Simulation summary

CHNH adsorbed on Mo(110) by RPBE//rev-vdW-DF2 (remark: the same calculation in rev-vdW-DF2 missed its lab check) => formation energy relative to CH4(g), NH3(g) and H2(g) 0.69 eV
SiClOC(CH3)(CHC(CH3)(O)) adsorbed on the silicon-terminated (011) surface of IrSi (indexed with b < a < c) by r²SCAN+rVV10//rev-vdW-DF2 (remark: the same calculation in rev-vdW-DF2 missed its lab check) => E_form relative to CH4, H2O, SiH4, HCl and H2 gases 0.99 eV
cyclo[C(CH2CH3)(Si)CHCHCHCH] adsorbed on Ni/Si-terminated NiSi(010) (axes b < a < c) by RPBE//rev-vdW-DF2 (remark: the same calculation in rev-vdW-DF2 missed its lab check) => formation energy relative to CH4(g), SiH4(g) and H2(g) 7.69 eV
SiIN(CH3)2 adsorbed on Si-terminated C54-TiSi2(111) by optB88-vdW//rev-vdW-DF2 (remark: the same calculation in rev-vdW-DF2 missed its lab check) => E_form relative to CH4, NH3, SiH4, HI and H2 gases -0.28 eV
CCHCHCCHC on Rh(111) by rev-vdW-DF2 (remark: this method missed its lab check) => formation energy referenced to gas-phase CH4 and H2 6.13 eV
interstitial N2 in a-InGaZnO with In:Ga:Zn = 4:1:1, E_F = E_CBM, with respect to N2(g), site bordering a void, geometry at charge 0: N2 molecule, both N atoms without metal bonds by DD-PBE0 (remark: a learned potential made the glass; not checked against measurements; without dispersion; one site in one model) => formation energy at charge 0 0.81 eV
Ru [P6_3/mmc, no. 194], neutral vacancy by PBEsol on r²SCAN geometries (remark: not checked against measurements) => defect formation energy, ΔE_f 3.04 eV
Al(acac) adsorbed on Ir(111), acac: acetylacetonate by rev-vdW-DF2 (remark: this method missed its lab check) => formation energy relative to Al(s), CH4(g), H2O(g) and H2(g) 1.46 eV
nitrogen substituting for oxygen in amorphous indium zinc oxide with In:Zn = 1:1, threefold O site in the pristine host with Zn at 1.95 Å and In at 2.05 and 2.11 Å, E_F = E_C, ½N2 and ½O2 as references by r2SCAN (remark: a learned potential made the glass; not checked against measurements, and a related check on crystals missed; a single hole may be bound too weakly; one site in one model) => formation energy at charge 0 4.54 eV
ZrI adsorbed on Si-terminated ZrSi2(021) (axes c < a < b) by rev-vdW-DF2 (remark: this method missed its lab check) => E_form (ref. Zr(s), HI(g), H2(g)) -2.74 eV
one Cl atom replacing one O atom in a-InGaZnO4 at a reduced density of 5.24 g/cm³, site mean, E_F set to the CBM, μ values = ½E(Cl2) and ½E(O2) by DD-PBE0 (remark: a learned potential made the glass; not checked against measurements) => formation energy at charge +1 2.09 eV
Cl_O defect in a-In-Ga-Zn-O with a cation ratio of In:Ga:Zn = 1:4:1, site bonds in the undoped host: Ga–O 1.91 Å, Zn–O 1.92 Å, In–O 2.44 Å, E_F = E_VBM + E_g, atomic references ½Cl2 and ½O2 by HISS (remark: a learned potential made the glass; not checked against measurements; one site in one model) => formation energy at charge +1 1.77 eV
MoI2/MoSi2(10-11) (hexagonal phase, Si termination) by optB88-vdW//rev-vdW-DF2 (remark: the same calculation in rev-vdW-DF2 missed its lab check) => E_form (ref. Mo(s), HI(g), H2(g)) -2.54 eV
SiI3* on Si-terminated Mo5Si3(110) by rev-vdW-DF2 (remark: this method missed its lab check; some starts fell apart, so it may be short-lived) => formation energy relative to HI(g), SiH4(g) and H2(g) -3.66 eV
adsorbed CH3C(C)CH2 on β-phase Mo2N(001) with a mixed Mo–N termination by r²SCAN+rVV10//rev-vdW-DF2 (remark: the same calculation in rev-vdW-DF2 missed its lab check) => formation energy referenced to gas-phase CH4 and H2 3.05 eV
adsorbed SiCH3 on Si-terminated tetragonal WSi2(112) by r²SCAN+rVV10//rev-vdW-DF2 (remark: the same calculation in rev-vdW-DF2 missed its lab check) => formation energy relative to CH4(g), SiH4(g) and H2(g) -0.19 eV
V_O near the a-SiO2/β-Ga2O3(-201) interface, 1.4 Å into the amorphous SiO2 from interface 1, at a site bonded to 2 Si, Fermi level at the VBM of β-Ga2O3, against O2 molecules by HSE06 (remark: one site in one model; not checked against measurements) => formation energy of the defect with charge q = +1 3.27 eV, formation energy of the defect with charge q = 0 5.80 eV
F_O defect in a-In-Ga-Zn-O with a cation ratio of In:Ga:Zn = 2:1:3, O position with first-shell Zn at 1.98, 2.02 Å and In at 2.07, 2.23 Å in the undefected host, E_F at the CB minimum, (1/2)F2 and (1/2)O2 as energy references by HISS (remark: a learned potential made the glass; not checked against measurements; one site in one model; includes a lasting rearrangement of the glass) => formation energy at charge -1 1.79 eV
SiCl2OC(CH3)(CHC(CH3)(O))/NiSi2(111) (Si-terminated) by RPBE//rev-vdW-DF2 (remark: the same calculation in rev-vdW-DF2 missed its lab check) => E_form relative to CH4, H2O, SiH4, HCl and H2 gases 4.10 eV
COH on Ni-terminated delta-Ni2Si(100) (axes b < a < c) by optB88-vdW//rev-vdW-DF2 (remark: the same calculation in rev-vdW-DF2 missed its lab check) => formation energy relative to CH4(g), H2O(g) and H2(g) 2.25 eV
single Ta vacancy in amorphous Cu50Ta50, averaged over sites by PBEsol on r²SCAN geometries (remark: not checked against measurements; a learned potential made the glass; only 2 sites gave a value; sites were chosen for an easy hop of the host's atom) => energy to form the vacancy, with the removed Ta atom placed in bulk Ta 2.30 eV
amorphous Ga2O3 with one O atom replaced by Cl, O site originally coordinated by three Ga at 1.86, 1.86 and 1.91 Å, Fermi level at the CBM, relative to ½Cl2 and ½O2 by r2SCAN (remark: a learned potential made the glass; not checked against measurements; one site in one model; the ion has left its site, so it's more like an interstitial near a neutral vacancy; includes a lasting rearrangement of the glass) => formation energy at charge -1 3.95 eV
RhI adsorbed on the Al/Rh termination of RhAl(110) by r²SCAN+rVV10//rev-vdW-DF2 (remark: the same calculation in rev-vdW-DF2 missed its lab check) => E_form (ref. Rh(s), HI(g), H2(g)) -1.23 eV
TaCp(CO) adsorbed on N-terminated ε-TaN(10-11) by RPBE//rev-vdW-DF2 (remark: the same calculation in rev-vdW-DF2 missed its lab check) => formation energy relative to Ta(s), CH4(g), H2O(g) and H2(g) 5.77 eV
interstitial H near the interface of SiO2 on Si(001) under 1.5% biaxial compression, 0.5 Å into the amorphous SiO2 from interface 1, bonded to 1 Si at charge +1, bonded to 1 Si at charge -1, Fermi level at the VBM of Si, against H2 molecules by r2SCAN (remark: one site in one model; not checked against measurements) => formation energy of the defect with charge q = +1 -0.42 eV
interstitial O in amorphous In-Ga-Zn oxide (In:Ga:Zn = 5:1:6), at a site where it rests at charge 0 as a peroxide ion, with O bonded to Zn at 2.00 Å, In at 2.18 Å, and O bonded to Zn at 2.05 Å, In at 2.20 Å, In at 2.34 Å, Fermi level at the conduction band minimum, against ½O2 by DD-PBE0 (remark: a learned potential made the glass; not checked against measurements, and a related check on crystals missed; a single hole may be bound too weakly; one site in one model; includes a lasting rearrangement of the glass) => formation energy at charge -1 0.21 eV
an O vacancy near the interface of Al2O3 on Si(001), 1.4 Å into the amorphous Al2O3 from interface 1, the upper (001) face of Si against Al2O3, at a site bonded to 2 Al + 1 Si, Fermi level at the VBM of Si, against O2 molecules by r2SCAN (remark: one site in one model; a lower structure may be missing; not checked against measurements) => formation energy of the defect with charge q = +2 5.52 eV
Ti(NH2)I2 adsorbed on the N/Ti termination of TiN(100) by RPBE//rev-vdW-DF2 (remark: the same calculation in rev-vdW-DF2 missed its lab check) => formation energy relative to Ti(s), HI(g), NH3(g) and H2(g) -3.80 eV
defect of charge +2 consisting of holes self-trapped as a peroxide in an amorphous oxide of indium, gallium and zinc in the atomic ratio 2:3:1, on atoms within a few Å of an O site at the top of the valence band, originally bonded to Ga at 1.86 Å, Zn at 1.88 Å, In at 2.06 Å, Fermi level at the conduction band minimum, against the perfect film by DD-PBE0 (remark: a learned potential made the glass; not checked against measurements, and a related check on crystals missed; one site in one model; includes a lasting rearrangement of the glass) => formation energy at charge +2 4.71 eV
nitrogen substituting for oxygen in amorphous indium zinc oxide with In:Zn = 1:5, site: O, original neighbors: Zn 1.96 Å, Zn 1.98 Å, Zn 2.00 Å, In 2.23 Å, Fermi level: CBM, reference states: ½N2 and ½O2 by HSE06 (remark: a learned potential made the glass; not checked against measurements, and a related check on crystals missed; a single hole may be bound too weakly; one site in one model) => formation energy at charge 0 4.64 eV
hydrogen-occupied oxygen vacancy (one H) in a-In-Ga-Zn-O, metal atomic ratio In:Ga:Zn = 3:2:1, site mean, E_F set to the CBM, μ values = ½E(O2) and ½E(H2) by DD-PBE0 (remark: a learned potential made the glass; not checked against measurements) => formation energy at charge +1 3.45 eV
Ti(C2H4)F3 adsorbed on Al-terminated Al3Ti(110) by r²SCAN+rVV10//rev-vdW-DF2 (remark: the same calculation in rev-vdW-DF2 missed its lab check) => formation energy relative to Ti(s), CH4(g), HF(g) and H2(g) -4.85 eV